{"formula": "gas-phase OA reaction Ir(C₂H₄)(acac) + SiH₂Cl₂ ⟶ IrH(SiHCl₂)(C₂H₄)(acac)", "case": "acac: acetylacetonate", "xc": "collision theory for hard spheres 5 Å across", "remark": "not checked against measurements; no saddle was found, and the real rate may be far lower; may be far slower at low pressure", "log10 rate constant (upper bound, cm3 molecule-1 s-1, 100 °C, high-P limit)": -9.6, "log10 rate constant (upper bound, cm3 molecule-1 s-1, 200 °C, high-P limit)": -9.5, "log10 rate constant (upper bound, cm3 molecule-1 s-1, 300 °C, high-P limit)": -9.5, "log10 rate constant (upper bound, cm3 molecule-1 s-1, 400 °C, high-P limit)": -9.5}
{"formula": "CuCl + Ga(CH₃)₃ → Cu(CH₃) + Ga(CH₃)₂Cl (gas-phase ligand exchange)", "xc": "collision-limit rate theory on CCSD(T)//ωB97X-D3(BJ)", "remark": "not checked against measurements; no saddle was found, and the real rate may be far lower; the pair may be trapped as a complex", "log10 rate constant (upper bound, cm3 molecule-1 s-1, 100 °C, high-P limit)": -9.5, "log10 rate constant (upper bound, cm3 molecule-1 s-1, 200 °C, high-P limit)": -9.5, "log10 rate constant (upper bound, cm3 molecule-1 s-1, 300 °C, high-P limit)": -9.5, "log10 rate constant (upper bound, cm3 molecule-1 s-1, 400 °C, high-P limit)": -9.5}
{"formula": "gas-phase oxidative addition NbHCp2 + SiH2Cl2 → NbH(SiH2Cl)Cp2Cl", "xc": "collision-limit rate theory on PW6B95-D3(BJ)//ωB97X-D3(BJ)", "remark": "the same calculation in ωB97M-V missed its lab check on rates; no saddle was found, and the real rate may be far lower; needs a change of spin, so may be far slower; may be far slower at low pressure; an atom bridges the metal and another atom in the product", "log10 k (upper bound, k in cm³ molecule⁻¹ s⁻¹, singlet path, high-pressure limit, 100 °C)": -9.6, "log10 k (upper bound, k in cm³ molecule⁻¹ s⁻¹, singlet path, high-pressure limit, 200 °C)": -9.5, "log10 k (upper bound, k in cm³ molecule⁻¹ s⁻¹, singlet path, high-pressure limit, 300 °C)": -9.5, "log10 k (upper bound, k in cm³ molecule⁻¹ s⁻¹, singlet path, high-pressure limit, 400 °C)": -9.4}
{"formula": "gas-phase formation of AlH₃ and HF from AlH₂F and H₂ by protonolysis", "xc": "collision-limit rate theory on ωB97M-V//ωB97X-D3(BJ)", "remark": "this method missed its lab check on rates; no saddle was found, and the real rate may be far lower", "log10 rate constant (upper bound, cm3 molecule-1 s-1, 100 °C, high-P limit)": -33.4, "log10 rate constant (upper bound, cm3 molecule-1 s-1, 200 °C, high-P limit)": -28.2, "log10 rate constant (upper bound, cm3 molecule-1 s-1, 300 °C, high-P limit)": -24.8, "log10 rate constant (upper bound, cm3 molecule-1 s-1, 400 °C, high-P limit)": -22.4}
{"formula": "abstraction Al(CH₃CH(CH₃)O)(CH₃)₂ + NH₂ → Al(CH₃C(CH₃)O)(CH₃)₂ + NH₃ in the gas phase", "xc": "collision theory for hard spheres 5 Å across", "remark": "not checked against measurements; no saddle was found, and the real rate may be far lower", "log10 rate constant (upper bound, cm3 molecule-1 s-1, 100 °C, high-P limit)": -9.2, "log10 rate constant (upper bound, cm3 molecule-1 s-1, 200 °C, high-P limit)": -9.2, "log10 rate constant (upper bound, cm3 molecule-1 s-1, 300 °C, high-P limit)": -9.1, "log10 rate constant (upper bound, cm3 molecule-1 s-1, 400 °C, high-P limit)": -9.1}
{"formula": "RuHCl(CO)₃ + BH₃ → RuH₂(CO)₃ + BH₂Cl (gas-phase ligand exchange)", "xc": "collision-limit rate theory on PW6B95-D3(BJ)//ωB97X-D3(BJ)", "remark": "not checked against measurements; no saddle was found, and the real rate may be far lower; the pair may be trapped as a complex", "log10 rate constant (upper bound, cm3 molecule-1 s-1, 100 °C, high-P limit)": -9.2, "log10 rate constant (upper bound, cm3 molecule-1 s-1, 200 °C, high-P limit)": -9.2, "log10 rate constant (upper bound, cm3 molecule-1 s-1, 300 °C, high-P limit)": -9.1, "log10 rate constant (upper bound, cm3 molecule-1 s-1, 400 °C, high-P limit)": -9.1}
{"formula": "InH₂F + AlH₃ → InH₃ + AlH₂F (gas-phase ligand exchange)", "xc": "collision theory for hard spheres 5 Å across", "remark": "not checked against measurements; no saddle was found, and the real rate may be far lower", "log10 rate constant (upper bound, cm3 molecule-1 s-1, 100 °C, high-P limit)": -9.4, "log10 rate constant (upper bound, cm3 molecule-1 s-1, 200 °C, high-P limit)": -9.3, "log10 rate constant (upper bound, cm3 molecule-1 s-1, 300 °C, high-P limit)": -9.3, "log10 rate constant (upper bound, cm3 molecule-1 s-1, 400 °C, high-P limit)": -9.2}
{"formula": "gas-phase formation of Hf(CH₃CH₂O)F₃ and HF from HfF₄ and CH₃CH₂OH by protonolysis", "xc": "collision-limit rate theory on CCSD(T)//ωB97X-D3(BJ)", "remark": "the same calculation in ωB97M-V missed its lab check on rates; no saddle was found, and the real rate may be far lower", "log10 rate constant (upper bound, cm3 molecule-1 s-1, 100 °C, high-P limit)": -12.4, "log10 rate constant (upper bound, cm3 molecule-1 s-1, 200 °C, high-P limit)": -11.8, "log10 rate constant (upper bound, cm3 molecule-1 s-1, 300 °C, high-P limit)": -11.4, "log10 rate constant (upper bound, cm3 molecule-1 s-1, 400 °C, high-P limit)": -11.1}
{"formula": "TiH₃Br + AlH₃ → TiH₄ + AlH₂Br (gas-phase ligand exchange)", "xc": "collision-limit rate theory on PW6B95-D3(BJ)//ωB97X-D3(BJ)", "remark": "not checked against measurements; no saddle was found, and the real rate may be far lower; the pair may be trapped as a complex", "log10 rate constant (upper bound, cm3 molecule-1 s-1, 100 °C, high-P limit)": -16.8, "log10 rate constant (upper bound, cm3 molecule-1 s-1, 200 °C, high-P limit)": -15.2, "log10 rate constant (upper bound, cm3 molecule-1 s-1, 300 °C, high-P limit)": -14.2, "log10 rate constant (upper bound, cm3 molecule-1 s-1, 400 °C, high-P limit)": -13.4}
{"formula": "the gas-phase protolysis TiH3F + H2 → TiH4 + HF", "xc": "collision-limit rate theory on ωB97M-V//ωB97X-D3(BJ)", "remark": "this method missed its lab check on rates; no saddle was found, and the real rate may be far lower", "log10 rate constant (upper bound, cm3 molecule-1 s-1, 100 °C, high-P limit)": -41.2, "log10 rate constant (upper bound, cm3 molecule-1 s-1, 200 °C, high-P limit)": -34.3, "log10 rate constant (upper bound, cm3 molecule-1 s-1, 300 °C, high-P limit)": -29.8, "log10 rate constant (upper bound, cm3 molecule-1 s-1, 400 °C, high-P limit)": -26.7}
{"formula": "the gas-phase protolysis Ir(acac)(CO)2 + (CH3)3CNH2 → Ir((CH3)3CNH)(CO)2 + Hacac", "case": "Hacac: acetylacetone (enol), acac: acetylacetonate", "xc": "collision-limit rate theory on PBE0-D3(BJ)//ωB97X-D3(BJ)", "remark": "the same calculation in ωB97M-V missed its lab check on rates; no saddle was found, and the real rate may be far lower", "log10 rate constant (upper bound, cm3 molecule-1 s-1, 100 °C, high-P limit)": -24.4, "log10 rate constant (upper bound, cm3 molecule-1 s-1, 200 °C, high-P limit)": -21.1, "log10 rate constant (upper bound, cm3 molecule-1 s-1, 300 °C, high-P limit)": -18.9, "log10 rate constant (upper bound, cm3 molecule-1 s-1, 400 °C, high-P limit)": -17.3}
{"formula": "the gas-phase ligand exchange HfCl4 + Ga(CH3)3 → Hf(CH3)Cl3 + Ga(CH3)2Cl", "xc": "collision-limit rate theory on CCSD(T)//ωB97X-D3(BJ)", "remark": "not checked against measurements; no saddle was found, and the real rate may be far lower", "log10 rate constant (upper bound, cm3 molecule-1 s-1, 100 °C, high-P limit)": -14.1, "log10 rate constant (upper bound, cm3 molecule-1 s-1, 200 °C, high-P limit)": -12.8, "log10 rate constant (upper bound, cm3 molecule-1 s-1, 300 °C, high-P limit)": -12.0, "log10 rate constant (upper bound, cm3 molecule-1 s-1, 400 °C, high-P limit)": -11.4}
{"formula": "gas-phase formation of W(CH₃O)₄Cl and HCl from W(CH₃O)₃Cl₂ and CH₃OH by protonolysis", "xc": "collision-limit rate theory on ωB97M-V//ωB97X-D3(BJ)", "remark": "this method missed its lab check on rates; no saddle was found, and the real rate may be far lower; a second search found a slower path, over a saddle; strong spin-orbit coupling is left out", "log10 rate constant (upper bound, cm3 molecule-1 s-1, 100 °C, high-P limit)": -12.6, "log10 rate constant (upper bound, cm3 molecule-1 s-1, 200 °C, high-P limit)": -12.1, "log10 rate constant (upper bound, cm3 molecule-1 s-1, 300 °C, high-P limit)": -11.8, "log10 rate constant (upper bound, cm3 molecule-1 s-1, 400 °C, high-P limit)": -11.6}
{"formula": "gas-phase ligand exchange Ni(tmeda)Cl2 + SiH3N(CH3)2 → Ni(N(CH3)2)(tmeda)Cl + SiH3Cl", "case": "tmeda: tetramethylethylenediamine", "xc": "collision-limit rate theory on r2SCAN-D4//ωB97X-D3(BJ)", "remark": "not checked against measurements; no saddle was found, and the real rate may be far lower", "log10 rate constant (upper bound, cm3 molecule-1 s-1, 100 °C, high-P limit)": -23.8, "log10 rate constant (upper bound, cm3 molecule-1 s-1, 200 °C, high-P limit)": -20.9, "log10 rate constant (upper bound, cm3 molecule-1 s-1, 300 °C, high-P limit)": -19.0, "log10 rate constant (upper bound, cm3 molecule-1 s-1, 400 °C, high-P limit)": -17.7}
{"formula": "vapor-phase SiH₂ insertion into a bond of MoI₄ producing Mo(SiH₂I)I₃", "xc": "collision theory for hard spheres 5 Å across", "remark": "not checked against measurements; no saddle was found, and the real rate may be far lower; may be far slower at low pressure", "log10 rate constant (upper bound, cm3 molecule-1 s-1, 100 °C, high-P limit)": -9.4, "log10 rate constant (upper bound, cm3 molecule-1 s-1, 200 °C, high-P limit)": -9.3, "log10 rate constant (upper bound, cm3 molecule-1 s-1, 300 °C, high-P limit)": -9.3, "log10 rate constant (upper bound, cm3 molecule-1 s-1, 400 °C, high-P limit)": -9.3}
{"formula": "HfH₃F + BH₃ → HfH₄ + BH₂F (gas-phase ligand exchange)", "xc": "collision-limit rate theory on CCSD(T)//ωB97X-D3(BJ)", "remark": "not checked against measurements; no saddle was found, and the real rate may be far lower; the pair may be trapped as a complex", "log10 rate constant (upper bound, cm3 molecule-1 s-1, 100 °C, high-P limit)": -24.7, "log10 rate constant (upper bound, cm3 molecule-1 s-1, 200 °C, high-P limit)": -21.4, "log10 rate constant (upper bound, cm3 molecule-1 s-1, 300 °C, high-P limit)": -19.3, "log10 rate constant (upper bound, cm3 molecule-1 s-1, 400 °C, high-P limit)": -17.8}